Simulation summary

Task: estimate the r2SCAN+rVV10//rev-vdW-DF2 result for solid W(C14H25N2)2O2 (C14H25N2 has SMILES CC(=NC1CCCCC1)[N-]C1CCCCC1) (molecular crystal, space group Pna21, 4 formula units per primitive cell, hypothetical packing copied from the Mo analogue) (remark: the same calculation in rev-vdW-DF2 missed its lab check on differences between like compounds).
Answer: static sublimation energy without vibrational contributions 192.5 kJ/mol and approximate solid-to-gas enthalpy change at 298 K (static energy change − 2RT) 187.6 kJ/mol

Task: estimate the HSE06 result for the La–vacancy complex (La_{Hf}–V_{O}) in ordered Hf₀.₅Zr₀.₅O₂ (Pc) (polar orthorhombic phase, Hf and Zr in alternate (001) planes, charge +2, spin 1/2, on the O site with 2 Hf and 1 Zr at a mean 2.11 Å, about C1 symmetry, nucleus: Zr with 7 O at 2.05 to 2.23 Å, 3.16 Å from the atom with the most spin) (remark: the defect's images may have set the spin's place; the isotropic part is numerically unsure by about 3 MHz; the isotropic part lacks core polarization).
Answer: isotropic hyperfine parameter a for zirconium-91 3.58 MHz

Task: estimate the r2SCAN on HSE06 geometries result for Mo at the In position (Mo_{In}) in bixbyite In₂O₃ (Ia-3) (charge +2, spin 1/2, on the In site with 6 O at a mean 2.19 Å, about C2 symmetry, nucleus: In with 6 O at 2.10 to 2.30 Å, 3.87 Å from the atom with the most spin, mean of 2 alike).
Answer: indium-115 quadrupole coupling constant eQV_zz/h -156 MHz and spin-up minus spin-down electron count in the atom's Voronoi cell 0.002 electrons

Q: What does r2SCAN on HSE06 geometries give for the As–B complex (As_{N}–B_{Ga}) in hexagonal GaN (charge +1, spin 1/2, about Cs symmetry, nucleus: B with 3 N at 1.57 Å and 1 As at 2.22 Å, part of the defect, 2.22 Å from the atom with the most spin)?
A: The ¹¹B quadrupolar coupling constant CQ is 2.29 MHz and the spin-up minus spin-down electron count in the atom's Voronoi cell is 0.060 electrons.

Task: estimate the r²SCAN result for cleavage on the (11-21) plane of Si3N4 (P63/m) (β-Si3N4-type structure, cut between atomic planes 0.52 Å apart, with Si outermost on both sides).
Answer: surface broken bond density Db 12.7 per nm² and longitudinal stiffness coefficient C_nnnn along the plane normal n 443 GPa

Task: estimate the r2SCAN ΔSCF on r2SCAN+rVV10 geometries result for a surface O atom (bonded to 2 Al, and to Hf of the adsorbate; accepting an H bond from O; level with the adsorbate-free surface's top heavy atom) beside the adsorbed product of the step O-H* + HfI4 → O-HfI3* + HI on hydroxylated α-Al₂O₃(0001) slab carrying 15.3 bridging OH groups per square nanometer of surface (surface coverage 0.73 nm⁻²) (remark: its lab check passed, but had no case like this; the product may have lower forms).
Answer: binding energy offset of the oxygen 1s photoemission peak from the substrate's own peak -0.08 eV and ΔBE_initial(O 1s) vs. substrate peak 0.34 eV

Q: What does r²SCAN give for Ni migration by the vacancy mechanism in NbN (P-6m2) (on N's site, paired with a vacancy of N)?
A: The QB(Ni, TS) from Bader charge analysis is -0.98 e, the μ(Ni) at the transition state is 0 Bohr magnetons, the relaxation volume at the saddle point is 11.0 Å^3, the nearest nickel-niobium distance at the transition state is 2.28 Å and the nearest nickel-nitrogen distance at the transition state is 2.94 Å.

Task: estimate the r²SCAN result for polar orthorhombic ZrO₂ (space group Pca2₁) ((011) film, biaxial strain ε = +1%, uniform switching, spacer layer becoming polar and polar layer becoming spacer) (remark: not checked against measurements).
Answer: switching barrier Eb 42.1 meV per formula unit and Ps along c (ΔP/2) 48.7 μC/cm²

Q: What does r²SCAN give for the C–vacancy complex (C_{Si}–V_{O}) in α-quartz SiO₂ (net magnetization 0 μB (q = +2), 1 μB (q = +1), metastable geometry for q = +2) (remark: one charge is never the lowest (negative U); this method missed its lab check)?
A: The (1+/2+) double donor level above the valence band is 2.16 eV and the (1+/2+) double donor level below the conduction band is 4.45 eV.

Q: What does ωB97M-V/SMD//B3LYP-D4 give for wet-chemical scission of the organosilicate low-k model compound Si(OSiH₃)(CH₃)₂–OSiH₃ at its Si–O bond by OH⁻ plus N(CH₃)₄⁺ in aqueous medium (associative reaction path, 1 M etchant as a preformed complex, 3 added explicit waters) (remark: this method missed its lab check)?
A: The gas-phase electronic contribution to ΔG‡ at 25 °C is -49.5 kJ/mol, the implicit solvation contribution to the free energy barrier at 25 °C is 33.5 kJ/mol, the ΔZPVE term in ΔG‡ (25 °C) is 12.2 kJ/mol, the thermal enthalpy contribution to the Gibbs free energy of activation at 25 °C is -3.0 kJ/mol and the contribution of the entropy of activation to ΔG‡ at 25 °C (−TΔS‡) is 64.0 kJ/mol.

Task: estimate the ωB97M-V/C-PCM//B3LYP-D4 result for the wet chemical oxidation of the Si-Ge bond in SiGe (cluster model Si(GeH₃)(OH)₂-GeH₃) by aqueous H₂O₂ (1 explicit waters beyond the reactants, c(etchant) = 1 mol/L, multistep oxidation) (remark: this method missed its lab check; the change with temperature is unreliable; ωB97M-V's barriers for Ge and SiGe are far above those from measured etch rates).
Answer: lg(k/s⁻¹) per bond from Eyring theory at 80 °C and c(etchant) = 1 mol/L -4.5

Task: estimate the HSE06//r2SCAN+rVV10 result for GeO₂(110) (rutile, initially clean) following 1:2 O-to-F exchange of 3.7 O/nm² (surface area of 1.07 nm² per cell) (remark: sensitive to the slab's thickness).
Answer: modification-induced vacuum level shift, measured against the potential deep inside the slab 1.01 eV

Task: estimate the r2SCAN ΔSCF on r2SCAN+rVV10 geometries result for an O atom (bonded to H and C, and to La of the surface; donating an H bond to O) of intact adsorbed acetylacetone (enol) on bare (0001)-oriented slab of hexagonal La₂O₃ (surface coverage 0.83 nm⁻²) (remark: not checked against measurements; at best metastable, as a reacted form is lower).
Answer: initial-state part of the O 1s shift (relative to O bonded to H and C in gaseous Hacac) -0.81 eV

Task: estimate the rev-vdW-DF2 result for B in a subsurface interstice of ferromagnetic Ni(100) (B areal density 1.8 nm⁻², energetically preferred site in the top 2.15 Å of the solid) (remark: this method missed its lab check on pure metals; a host atom moved far off its site).
Answer: absorption energy of B relative to BH₃(g) − 3/2 H₂(g) (negative = exothermic) -1.45 eV and energy referenced to boron adsorbed on the surface 0.33 eV

Task: estimate the HSE06 result for the Mn interstitial (Mnᵢ) in cubic BAs (at the global minimum of its migration energy profile) (remark: not checked against measurements).
Answer: min eig(Pij), elastic dipole tensor, q = +1, EF − E_VBM = 0 (positive for expansion) 10.8 eV, middle eigenvalue of the elastic dipole tensor, charge state +1, EF at the valence band maximum (positive for lattice expansion) 13.2 eV and P1 in the +1 charge state for EF = Ev (elastic dipole principal values ordered P1 ≥ P2 ≥ P3, positive for dilatation of the crystal) 13.2 eV

Task: estimate the ωB97M-V/SMD//B3LYP-D4 result for the In-Sb bond-breaking step in wet etching of InSb (modeled by the In(OH)₂(H₂O)-SbH₂ cluster) by liquid water (model with 3 extra explicit waters, bond hydrolysis in pure water) (remark: this method missed its lab check; B3LYP-D4 and ωB97M-V disagree, so the saddle may be misplaced; the metal has fewer neighbors than in many solids, so may react far more easily than its film; the metal may hold too few waters; ωB97M-V's barriers on metals are below measured ones).
Answer: gas-phase electronic contribution to ΔG‡ at 25 °C 155.4 kJ/mol, implicit solvation contribution to the free energy barrier at 25 °C -15.7 kJ/mol, thermal enthalpy contribution to the Gibbs free energy of activation at 25 °C 1.9 kJ/mol and contribution of the entropy of activation to ΔG‡ at 25 °C (−TΔS‡) -3.5 kJ/mol